According to r2SCAN, the Vac_Ga^{0} defect in GaZr2 (I4/mcm, tetragonal) (Ga-rich chemical potentials) has an E_f of 2.68 eV.
According to r2SCAN, the Vac_Be^{0} defect in As4BeGe2Zn (I-4, tetragonal) (Be-rich chemical potentials) has an E_f of 2.18 eV.
At the r2SCAN level, the Vac_O^{0} defect in B6Ba3O16Si2 (P-1, triclinic) (O-rich chemical potentials, position 2i, (x, y, z) = (0.28, 0.18, 0.37)) shows an E_f of 5.98 eV.
At the r2SCAN level, the Vac_Y^{0} defect in 2H-CuO2Y (Y-rich chemical potentials) shows an E_f of 11.42 eV.
According to r2SCAN, the Vac_S^{0} defect in Cd2OS (I-42d, tetragonal) (S-rich chemical potentials) has an E_f of 2.68 eV.
According to r2SCAN, a neutral In vacancy in InAl3N4 (Cm) (In-rich) has an E_f of 5.69 eV.
According to r2SCAN+U, the Vac_O^{0} defect in α-MoNiO4 (Wyckoff position 8j (0.16, 0.34, 0.58), O-rich limit) has an E_f of 3.89 eV.
According to r2SCAN, the Vac_Sn^{0} defect in cubic BaO3Sn (Sn-rich chemical potentials) has an E_f of 10.47 eV.
At the r2SCAN level, the Vac_S^{0} defect in C2Hf3S2Sc (P3m1, trigonal) (Wyckoff 1a, (x, y, z) = (0, 0, 0.65), S-rich chemical potentials) shows an E_f of 4.44 eV.
According to r2SCAN, the Vac_Si^{0} defect in CSi3 (P-4m2, tetragonal) (Wyckoff 1a, (x, y, z) = (0, 0, 0), Si-rich chemical potentials) has an E_f of -0.44 eV.
According to r2SCAN, the Vac_Ni^{0} defect in AlB14Ni20 (Fm-3m, cubic) (48h site at (0, 0.17, 0.17), Ni-rich conditions) has an E_f of 1.18 eV.
At the r2SCAN+rVV10 level, the Vac_Cd^{0} defect in Cd5S4Te (I-4m2, tetragonal) (4e (0, 0, 0.19), Cd-rich environment) shows an E_f of 2.68 eV.